Simulation summary

## IGZO (space group P2/m), complex formed by a vacancy on the oxygen sublattice and substitutional lithium on the zinc site, Ga and Zn ordered in rows, charge 0, spin 1/2, on the O site with 3 In and 1 Zn at a mean 2.12 Å, about Cs symmetry, nucleus: In with 5 O at 2.13 to 2.19 Å, with the most spin
HSE06 results
remark: this charge is never the stable one
NQCC of ¹¹⁵In: 170 MHz
quadrupolar asymmetry parameter η$_Q$: 0.13
spin density integrated over the atom's Voronoi cell: 0.173 electrons
integrated s spin density inside the atomic PAW sphere: 0.047 electrons
spin-up minus spin-down p occupation in the atom's PAW sphere: 0.026 electrons
d-orbital spin population in the atom's PAW sphere: 0.008 electrons

## bixbyite indium(III) oxide (space group Ia$\bar{3}$), native oxygen interstitial, charge -1, spin 1/2, about C1 symmetry, nucleus: In with 6 O at 2.14 to 2.23 Å, 3.64 Å from the atom with the most spin
HSE06 results
remark: this charge is never the stable one
NQCC of ¹¹⁵In: 149 MHz
quadrupolar asymmetry parameter η$_Q$: 0.65
spin density integrated over the atom's Voronoi cell: -0.001 electrons
integrated s spin density inside the atomic PAW sphere: -0.002 electrons
spin-up minus spin-down p occupation in the atom's PAW sphere: -0.001 electrons
d-orbital spin population in the atom's PAW sphere: 0.001 electrons